Calculated properties

Compound; System; Method; Remark; Cation Bader charge averaged over cation layer 1 on both sides (layer 1 = outermost) [e]; Cation Bader charge averaged over cation layer 2 on both sides (layer 1 = outermost) [e]; Cation Bader charge averaged over cation layer 3 on both sides (layer 1 = outermost) [e]; Cation Bader charge averaged over cation layer 4 on both sides (layer 1 = outermost) [e]; Cation Bader charge averaged over cation layer 5 on both sides (layer 1 = outermost) [e]
GaN (110) slab, free-standing, with 10 cation monolayers, taken from bulk zinc blende (F-43m) GaN; indexed on a 4.5 × 4.5 × 4.5 Å cell, 2×2 cell, with 3 HF taken up on each face per 57 Å² cell; r2SCAN+rVV10; not checked against measurements; 1.70; 1.62; 1.61; 1.61; 1.61